DFT results

When a neutral Al-on-P antisite defect (site 1 of 3) in Ga6Al2P3As5 (space group Pm, monoclinic) (32-atom cell, chemical potentials of the pure elements) is calculated with DFT-PBEsol (remark: doubtful), the defect formation enthalpy ΔHf is 2.55 eV.
When Se substituting for S (next to 2 Cd and 2 Zn) in CdZnS2 (space group I-4m2) (1 in 16) is calculated with PET-OMat-S+D3(BJ) (machine-learned potential), the ΔE_sub is 0.39 eV.
When Hf2WPt (space group Cmmm, orthorhombic) is calculated with DFT-PBEsol, the B0 is 195 GPa.
When substitutional P on the N site in Mn6CN2 (space group P-31m, trigonal) (substituted fraction x = 1/6) is calculated with r²SCAN+rVV10, the ΔE_sub is 1.49 eV.
When substitutional B on the Ge site in GeCu2O4 (space group C2/c, monoclinic) (substituted fraction x = 1/4) is calculated with DFT-HSE06 (remark: doubtful), the M_tot per cell is 0.000 Bohr magnetons and the maximum spin magnetic moment on a single atom is 0.712 Bohr magnetons.
When In4AlAs5(100) surface (space group I-4, tetragonal) (d_slab = 19.0 Å) is calculated with r²SCAN+rVV10, the γ_surf is 1.03 J m-2.
We ran DFT-HSE06 on the (11-20) surface of TiS (space group P63/mmc) (11.2 Å film) and found that its E_vac − EF is 3.60 eV.
We ran rVV10 on Zr2PS2 (space group R-3m, rhombohedral) and found that its C33 is 61.84 GPa, its C44 is 14.53 GPa and its Poisson's ratio (Voigt–Reuss–Hill average) is 0.265.
When a nanosheet of TaNi2Te3 (space group P2_1/m, monoclinic) (thickness 1 layer) is calculated with r²SCAN+rVV10, the E_vac − EF is 4.67 eV.
We ran DFT-r2SCAN on a (11-20) film of TiAgIn (about 9 Å thick, with Mg for the outermost Ag) (remark: doubtful) and found that its E_vac − EF is 3.80 eV.
When a neutral Hg vacancy in HgZn3S3Te (space group Cm) (32-atom cell, from the pure elements) is calculated with DFT-HSE06 (remark: doubtful: it includes the strain energy of another functional's geometry), the defect formation enthalpy ΔHf is 0.89 eV.
We ran DFT-PBEsol on a neutral Au-on-La antisite defect in LaCuAuGe2 (space group I-4m2, tetragonal) (25 atoms per supercell) and found that its mean density of states in a window of roughly ±0.4 eV centred on EF is 0.328 states/eV per atom.